Simulation summary

At the r2SCAN level, Cu2CdSiSe3S [Cm] shows a Cu RMS displacement per axis at 0 K of 0.055 angstrom, a Cd RMS displacement per axis at 0 K of 0.046 angstrom, a Si RMS displacement per axis at 0 K of 0.048 angstrom, a Se RMS displacement per axis at 0 K of 0.043 angstrom and a S RMS displacement per axis at 0 K of 0.051 angstrom.
According to r2SCAN+rVV10, AuHg2InS4 [I-42m] has a modulus of the gold nuclear quadrupole coupling e²Qq/h of 57.1 MHz and a frequency of the uppermost Au NQR line of 28.6 MHz.